{"formula": "reaction Ru(CH2CHCH2)2(cod)* → Ru(cyclo[CCH2CH2CHCHCH2CH2CH])(CH2CHCH2)2* + H* on Ru(0001) precovered with 10.1 H per nm²", "case": "1.59 nm² cell, cod: 1,5-cyclooctadiene", "xc": "r2SCAN+rVV10//rev-vdW-DF2", "remark": "the same calculation in rev-vdW-DF2 missed its lab check on clean surfaces' barriers; the search may have missed a lower arrangement of the layer; any barrier to entering the layer is left out", "E_TS relative to the gas-phase reactant [eV]": -0.46}